Computed values

r²SCAN+rVV10 predicts that a Ta atom (bonded to 5 Cl, and to 3 Ru of the surface) of intact adsorbed TaCl5 on pristine Ru(0001) (coverage 0.99 per nm²) has a length of the shortest tantalum–chlorine bond of 2.36 Å, a d_max(Ta–Cl) of 2.60 Å, a closest Ta–Ru contact distance to the surface of 2.49 Å, a maximum Ta–Ru bond distance to the substrate of 2.93 Å and a vertical position with respect to the top non-H surface atom prior to adsorption of 2.2 Å.
r²SCAN+rVV10 predicts that a Ta atom (bonded to 5 Cl, and to Al of the surface) of intact adsorbed TaCl5 on bare, unpassivated (110) RuAl (coverage 1.00 per nm²) (remark: at best metastable, as a reacted form is lower) has a length of the shortest tantalum–chlorine bond of 2.37 Å, a d_max(Ta–Cl) of 2.42 Å, a d(Ta–Al_surf) of 2.62 Å and a vertical position with respect to the top non-H surface atom prior to adsorption of 2.3 Å.
r²SCAN+rVV10 gives a Ta atom (bonded to 5 Cl, and to O of the surface) of intact adsorbed TaCl5 on (101)-oriented α-cristobalite SiO₂ with a single-silanol surface concentration of 4.9 × 10¹⁴ cm⁻² (coverage 0.61 per nm²) a length of the shortest tantalum–chlorine bond of 2.25 Å, a d_max(Ta–Cl) of 2.36 Å, a d(Ta–O_surf) of 2.27 Å and a vertical position with respect to the top non-H surface atom prior to adsorption of 1.9 Å.
r²SCAN+rVV10 predicts that a Ta atom (bonded to 5 Cl, and to N of the surface) of intact adsorbed TaCl5 on NH₂/NH-terminated β-Si₃N₄(0001) with 6.0 NH₂ nm⁻² and 6.0 NH nm⁻² (coverage 0.67 per nm²) (remark: a bond of the surface opens) has a length of the shortest tantalum–chlorine bond of 2.35 Å, a d_max(Ta–Cl) of 2.45 Å, a d(Ta–N_surf) of 2.01 Å and a vertical position with respect to the top non-H surface atom prior to adsorption of 2.1 Å.
r²SCAN+rVV10 gives a Ta atom (in Cl3Ta; bonded to 3 Cl, and to 4 Si and 3 Co of the surface) of reacted TaCl5 (split into Cl3Ta (on Co and Si), Cl (on Si) and Cl (on Co and Si)) on bare CoSi₂(111) slab whose topmost trilayer is Si–Co–Si (coverage 0.91 per nm²) (remark: other products may be lower) a length of the shortest tantalum–chlorine bond of 2.31 Å, a d_max(Ta–Cl) of 2.72 Å, a closest Ta–Si contact distance to the surface of 2.49 Å, a maximum Ta–Si bond distance to the substrate of 2.89 Å, a closest Ta–Co contact distance to the surface of 2.60 Å and a maximum Ta–Co bond distance to the substrate of 2.80 Å.
r²SCAN+rVV10 predicts that a Ta atom (bonded to 5 Cl, and to O of the surface) of intact adsorbed TaCl5 on Si(100)(2×1) with 0.5 ML OH and 0.5 ML H paired on each dimer, with OH confined to one side of the row (coverage 0.85 per nm²) has a length of the shortest tantalum–chlorine bond of 2.27 Å, a d_max(Ta–Cl) of 2.38 Å, a d(Ta–O_surf) of 2.16 Å and a vertical position with respect to the top non-H surface atom prior to adsorption of 1.8 Å.